First-principles data

[r²SCAN] BaTa6O16 (space group Amm2), Ru substituting for Ta (site 4 of 4), 16.7% Ru (remark: doubtful: the moment doesn't fit the electron count, so bands are partly filled on this k-mesh): cell spin magnetic moment = 1.4 μB, maximum spin magnetic moment on a single atom = 0.774 μB
[sX-LDA] tetragonal CaAl2Te4 (space group I422), (100) face, d_slab = 16.0 Å: CBM depth below vacuum = 4.18 eV
[r²SCAN] SrLaCo2O5 (space group P4/mmm): atomic volume = 12.6 Å^3/atom
[HSE06+D3(BJ)] triclinic LiO8 (space group P-1), magnesium at the lithium position, 1 out of 4 (remark: doubtful: a missing or small moment may come from starting with too little spin, or none): substitution energy E_sub = -1.42 eV